DFT results

compound  space group  method  lightness (L*)  a* coordinate in CIELAB color space  b*  CIELAB chroma C*
GaIrRuTa  I-4m2  DFT (r2SCAN)  75  2  -4  4
BaCuBiAs  P4/nmm  r2SCAN+rVV10  69  16  8  19
RuMgB  Fddd  DFT (r2SCAN)  76  0.00  2  2
PtYGe  P-6m2  DFT (r2SCAN)  77  -6  13  14
Hf2Bi  C2/m  DFT (r2SCAN)  78  1  3  3
YRh2  P63/mmc  DFT (r2SCAN)  83  0.00  3  3
Ag3Sc2Y  P4/mmm  DFT (r2SCAN)  69  5  3  6
LaSc3Pt2  Pmc21  DFT (r2SCAN)  77  0.00  10  10
Ba8Rh3Pt  R-3m  r2SCAN+rVV10  71  -2  2  3
Al4Au8Ca  I4/mmm  DFT (r2SCAN)  86  1  4  4
Y2Li2Ge3  Cmcm  DFT (r2SCAN)  75  -1  1  1
Cu6ZrSi2  P4/mmm  DFT (r2SCAN)  75  3  -3  4
NiCo5  P-62m  DFT (r2SCAN)  87  -2  0.00  2
Sn4InS5  I4/m  DFT (r2SCAN)  76  0.00  -1  1
Ga2Rh3Mg  P-3m1  DFT (r2SCAN)  76  0.00  0.00  0.00
Mn3Zr3Ge2Si  P-62m  DFT (r2SCAN)  77  -2  8  8
BaMnGe  P4/nmm  DFT (r2SCAN)  74  -5  3  6
Pd12MoMg3  P4/mmm  DFT (r2SCAN)  82  2  -1  2
Pd2NiCoAs2  Ibam  DFT (r2SCAN)  74  1  2  2
Sr2RhZn4Ga3  P-4m2  DFT (r2SCAN)  81  -1  1  2
Ga3Ru2Y  Cmcm  DFT (r2SCAN)  77  2  11  11
YRh4Al3  R-3m  DFT (r2SCAN)  76  -1  4  4
Cu2HfY  P4/mmm  DFT (r2SCAN)  73  0.00  4  4
ZrW5Mo6  Immm  DFT (r2SCAN)  79  2  0.00  2